Computed values

non-crystalline In–Ga–Zn oxide with [In]:[Ga]:[Zn] = 2:3:1, Ga atom (neighbours O at 1.83, 1.84 and 1.88 Å; H at 1.62 Å; nearest metal Ga at 3.02 Å; 1.62 Å from the defect) at an O vacancy holding one H (charge +1; as H on metal; the missing O was bonded to 1 In and 2 Ga; nearest metals Ga at 1.8 Å, In at 1.9 Å, Ga at 2.8 Å, Ga at 3.3 Å and Ga at 3.4 Å) by r2SCAN ΔSCF (remark: not checked against measurements; a learned potential made the glass; without the cell's charged background, about 0.2 eV higher per unit of positive charge) -> Ga 2p BE shift vs. mean Ga BE of the defect-free film 0.37 eV
amorphous In-Ga-Zn oxide (In:Ga:Zn = 3:1:1), Ga atom (with a share of the trapped electrons; neighbours O at 1.84, 1.87 and 1.88 Å; nearest metal In at 2.60 Å; 2.95 Å from the defect) at an O vacancy holding one H (charge -1; as H on metal; the missing O was bonded to 3 In and 1 Zn; nearest metals In at 2.0 Å, Zn at 2.2 Å, In at 2.3 Å, In at 2.3 Å and Ga at 3.0 Å) by LAK ΔSCF on r2SCAN geometries (remark: not checked against measurements; a learned potential made the glass; it may ionize in a larger cell; metals trap two of the electrons, and in HSE06 such forms are almost never as stable as charge +1; includes a lasting rearrangement of the glass; without the cell's charged background, about 0.2 eV higher per unit of positive charge) -> Ga 2p BE shift vs. mean Ga BE of the defect-free film -0.96 eV
amorphous In-Ga mixed oxide with a molar In-to-Ga ratio of 1:2, Ga atom (neighbours O at 1.86, 1.87, 1.88, 1.95 and 2.06 Å; nearest metal Ga at 3.02 Å), defect-free, quenched sample 8 by r2SCAN ΔSCF (remark: not checked against measurements; a learned potential made the glass) -> Ga 2p BE shift vs. mean Ga BE of the defect-free film -0.27 eV
amorphous Ga-Zn mixed oxide with a molar Ga-to-Zn ratio of 2:1, Ga atom (with a share of the trapped electrons; neighbours O at 1.91, 1.96 and 1.99 Å; nearest metal Zn at 2.46 Å; 1.59 Å from the defect) at an O vacancy (charge 0; the missing O was bonded to 2 Ga and 1 Zn; nearest metals Ga at 1.6 Å, Zn at 1.8 Å, Ga at 2.3 Å, Ga at 2.5 Å and Zn at 3.4 Å) by HSE06 ΔSCF on r2SCAN geometries (remark: not checked against measurements; a learned potential made the glass) -> Ga 2p BE shift vs. mean Ga BE of the defect-free film -0.72 eV
a-Ga2O3, Ga atom (neighbours O at 1.83, 1.94, 2.03 and 2.06 Å; H at 1.62 Å; nearest metal Ga at 3.06 Å; 1.62 Å from the defect) at an O vacancy holding two H (charge 0; as two H on metals; the missing O was bonded to 3 Ga; nearest metals Ga at 1.6 Å, Ga at 2.0 Å, Ga at 2.1 Å, Ga at 3.0 Å and Ga at 3.6 Å) by LAK ΔSCF on r2SCAN geometries (remark: not checked against measurements; a learned potential made the glass) -> Ga 2p BE shift vs. mean Ga BE of the defect-free film -0.21 eV
amorphous Ga-Zn mixed oxide with a molar Ga-to-Zn ratio of 5:1, Ga atom (with a share of the trapped electrons; neighbours O at 1.97, 1.97, 2.04 and 2.08 Å; nearest metal Ga at 2.44 Å; 2.24 Å from the defect) at interstitial H (charge -1; as a hydroxyl; nearest metals Ga at 2.2 Å, Zn at 2.5 Å, Ga at 2.5 Å, Ga at 2.7 Å and Ga at 3.1 Å) by r2SCAN ΔSCF (remark: not checked against measurements; a learned potential made the glass; metals trap two of the electrons; includes a lasting rearrangement of the glass; without the cell's charged background, about 0.2 eV higher per unit of positive charge) -> Ga 2p BE shift vs. mean Ga BE of the defect-free film -0.51 eV
non-crystalline In–Ga–Zn oxide with [In]:[Ga]:[Zn] = 2:1:2, Ga atom (neighbours O at 1.85, 1.85 and 1.86 Å; H at 1.61 Å; nearest metal In at 3.03 Å; 1.61 Å from the defect) at an O vacancy holding one H (charge +1; as H on metal; the missing O was bonded to 2 Ga and 1 Zn; nearest metals Ga at 1.7 Å, Zn at 2.1 Å, Ga at 2.8 Å, Zn at 2.9 Å and In at 3.4 Å) by HSE06 ΔSCF on r2SCAN geometries (remark: not checked against measurements; a learned potential made the glass; includes a lasting rearrangement of the glass; without the cell's charged background, about 0.2 eV higher per unit of positive charge) -> Ga 2p BE shift vs. mean Ga BE of the defect-free film 0.51 eV
Al2O3 on GaN(0001), Ga atom (bonded to 3 N at 1.86 to 1.87 Å; 3.2 Å from the defect's centre; 1.4 Å into the GaN from the interface at the Ga face (0001) of GaN) at an O vacancy with added 2 H (charge +4; 1.7 Å into the amorphous Al2O3 from the interface at the Ga face (0001) of GaN) in a stack by PBEsol ΔSCF on HSE06 geometries (remark: atoms' shifts narrowly missed their lab check; one small model of the interface; the glass has partly ordered; includes a wider rearrangement of the stack; the passivant doesn't stay bonded at the defect) -> Ga 2p BE shift (reference: mean line position inside defect-free GaN) 1.92 eV, Ga 2p binding energy shift due to initial-state effects, relative to the line averaged over the GaN interior before the defect is introduced 1.95 eV, core-hole relaxation part of the Ga 2p chemical shift with respect to the mean line inside the defect-free GaN -0.03 eV
ordered Hf0.5Zr0.5O2 (space group No. 7), La–Ga complex (La_Zr–Ga_Hf), polar orthorhombic phase, Hf and Zr in alternate (001) planes, charge -2, atom: Ga with 6 O at 1.88 to 2.44 Å, part of the defect by HSE06 ΔSCF on r2SCAN geometries (remark: such values missed their lab check, which had only other elements) -> Ga 2p core-level binding energy shift relative to substitutional Ga on the Hf site in charge state -1 -0.24 eV
non-crystalline In–Ga–Zn oxide with [In]:[Ga]:[Zn] = 1:4:1, Ga atom (neighbours O at 1.83, 1.85, 1.85 and 1.95 Å; nearest metal Ga at 3.07 Å), defect-free, quenched sample 7 by LAK ΔSCF on r2SCAN geometries (remark: not checked against measurements; a learned potential made the glass) -> Ga 2p BE shift vs. mean Ga BE of the defect-free film 0.37 eV
SiO2/GaN stack with interfaces on the polar GaN faces, Ga atom (bonded to 3 N at 1.87 to 1.89 Å; 3.1 Å from the defect's centre; 1.1 Å into the GaN from the interface at the Ga face (0001) of GaN) at an O vacancy with added F (charge +1; 1.0 Å into the amorphous SiO2 from the interface at the Ga face (0001) of GaN) in a stack by r2SCAN ΔSCF on HSE06 geometries (remark: atoms' shifts narrowly missed their lab check; one small model of the interface) -> Ga 2p BE shift (reference: mean line position inside defect-free GaN) 1.41 eV
amorphous In-Ga-Zn oxide (In:Ga:Zn = 4:1:1), Ga atom (neighbours O at 1.82, 1.85, 1.88 and 1.90 Å; nearest metal Zn at 2.90 Å; 2.59 Å from the defect) at interstitial H (charge +1; as a hydroxyl; nearest metals Ga at 2.6 Å, In at 2.6 Å, In at 2.8 Å, In at 3.0 Å and In at 3.3 Å) by HSE06 ΔSCF on r2SCAN geometries (remark: not checked against measurements; a learned potential made the glass; the structure isn't a minimum in HSE06; includes a lasting rearrangement of the glass; without the cell's charged background, about 0.2 eV higher per unit of positive charge) -> Ga 2p BE shift vs. mean Ga BE of the defect-free film 0.37 eV